{"compound": "orthorhombic YCu2Zn intermetallic", "space_group": "Pnma", "method": "MVS", "density of states within about 0.4 eV of the Fermi energy [states/eV per atom]": 0.486}
{"compound": "monoclinic Ga2V2O7 (gallium vanadium oxide)", "space_group": "C2/m", "system": "(110) facet, 9.7 Å slab", "method": "r²SCAN", "electron affinity [eV]": 4.48}
{"compound": "MoSSe", "system": "two-dimensional crystal", "method": "r2SCAN+D3(BJ)-ATM", "remark": "doubtful", "ionization potential (IP) [eV]": 6.22}
{"compound": "SnSbTe3", "space_group": "P21/m", "system": "sheet, 1 layer", "method": "r2SCAN+SOC", "remark": "doubtful: it includes the strain energy of another functional's geometry", "ΔE_f [eV atom⁻¹]": -0.13}